Computed values

When Zr6OsIn2 intermetallic in P-62m is calculated with r2SCAN, the formation energy per atom is -0.4 eV per atom.

When CaBrCl in Pnma is calculated with r2SCAN+rVV10, the ρ is 3.14 g/cm^3 and the cohesive energy Ec is 4.21 eV per atom.

We ran r2SCAN on LiCm2HO3 in Immm and found that its formation energy per atom is -2.6 eV per atom.

We ran r2SCAN+rVV10 on rubidium zirconium arsenide (Rb2ZrAs2) in Ibam and found that its atomic volume is 36 Å^3/atom.

When LaAgSe2 in P-421m is calculated with r2SCAN, the me* is 0.32 m_0.

When yttrium aluminum silicide (YAlSi) in Cmcm is calculated with r2SCAN, the ρ is 4.07 g/cm^3, the energy relative to competing phases is -10 meV per atom, the cohesive energy Ec is 4.79 eV per atom and the electronic density of states at the Fermi level N(EF) is 0.28 per eV per atom.

We ran G0W0 from r2SCAN (with r2SCAN's spin-orbit coupling added) on strontium magnesium hydride (SrMgH4) in Cmc21 and found that its calculated spin-orbit-corrected G0W0 minimum direct gap is 5.46 eV and its calculated G₀W₀+SOC gap difference Eg(direct) − Eg(fundamental) is 0.55 eV.

When Nb2O5 in C2 is calculated with r2SCAN, the low-frequency dielectric constant is 58. When Nb2O5 (amorphous) is measured, the static permittivity is 41.4 (ac value).

We ran PBE on ScTcC2 in R-3m and found that its formation energy per atom is -0.2 eV per atom.

We ran r2SCAN, of the electrons alone, at long wavelengths on mercury niobium oxide (Hg2Nb2O7) in Ima2 and found that its refractive index (RI) is 2.563 and its birefringence is 0.076.

When Lu2Rh2Pb in Cmmm is calculated with PBEsol, the ρ is 12.04 g/cm^3 and the electronic density of states at the Fermi level N(EF) is 0.60 per eV per atom.

We ran an independent-particle absorption spectrum (r2SCAN+rVV10, shifted to HSE06's gap) on K3BN2 in Pnnm (remark: by direct transitions alone, 0.81 eV above the indirect gap) and found that its E(α = 1 μm⁻¹) is 3.79 eV.

We ran r2SCAN on rubidium arsenide (RbAs) in P21/c and found that its total magnetic moment per atom is 0.0 μ_B/atom.

When Y3Sc2Ge3 in P63/mcm is calculated with PBE, the ρ is 5.16 g/cm^3, the energy relative to competing phases is -3 meV per atom, the cohesive energy Ec is 4.85 eV per atom and the electronic density of states at the Fermi level N(EF) is 0.63 per eV per atom.

We ran r2SCAN+D4 on AtLuO in C2/m and found that its formation energy per atom is -2.8 eV per atom.

When calcium rhodium beryllium silicide (CaRhBeSi2) in P4/nmm is calculated with PBE, the atomic volume is 16 Å^3/atom.

When TiTc3 in Fm-3m is calculated with r2SCAN, the atomic volume is 15 Å^3/atom.

We ran PBEsol, harmonic on NaGa2 intermetallic in Imma and found that its softest optical mode frequency at q = 0 in GGA-PBEsol (negative if unstable) is 83 cm^-1, its PBEsol wavenumber of the highest mode at q = 0 with no LO-TO correction is 191 cm^-1, its lowest cell-doubling zone-boundary phonon frequency from PBEsol (imaginary frequencies given as negative) is 35 cm^-1, its most negative imaginary-mode wavenumber calculated with the PBEsol functional (0 if none) is 0 cm^-1, its PBEsol highest phonon frequency ω_max is 204 cm^-1 and its ⟨ωph⟩ from PBEsol is 131 cm^-1.

When cesium rubidium lutetium fluoride (CsRb2LuF6) in P21 is calculated with r2SCAN, of the electrons alone, at long wavelengths, the refractive index (RI) is 1.442 and the birefringence is 0.005.

When palladium silver hydride (Pd2AgH2) in I4/mmm is calculated with isotropic Eliashberg theory in PBEsol, the superconducting transition temperature from isotropic Eliashberg theory is 4.0 K.

When indium titanium sulfide (In2TiS2) in P-3m1 is calculated with r2SCAN+rVV10, the calculated VBM–CBM gap is 0.0 eV.

We ran r2SCAN on Li5Pt3Sb3 in I-4m2 and found that its spectral width of the transparent region above the lowest plasmon frequency is 0.00 eV, its width of the photon-energy range with indefinite permittivity is 0.00 eV, its CIELAB chroma C*ab is 58, its color coordinate L* is 78, its CIELAB a* is 17 and its b* color value (+ yellow, − blue) is 55.

We ran Boltzmann equation in r2SCAN on PtSSi in R3 (temperature: 300) and found that its lattice thermal conductivity (κxx + κyy + κzz)/3 at 300 K in r2SCAN is 34.5 W/m·K, its minimum principal component of κph(300 K) from the BTE at the r²SCAN level is 33.44 W/m·K, its κph anisotropy ratio (max/min, 300 K, r2SCAN-BTE) is 1.10, its average phonon broadening relative to mode frequency at 300 K from the BTE with the r2SCAN functional is 0.2 % and its fractional contribution of intermode tunnelling to κph at T = 300 K from the phonon Boltzmann equation in r2SCAN is 0.0 %.

We ran r2SCAN on GeO3Ti in R-3 and found that its atomic volume is 15 Å^3/atom.